PdFe2Nb2Ti [No. 107] | hybrid DFT (HSE06) (remark: doubtful: the cells may be in different spin or electronic states, so their differences needn't come from the stated change) | ΔE_mix vs. P4/mmm Ti3Fe2Pd and P4/mmm Nb3Fe2Pd: 145.4 meV atom⁻¹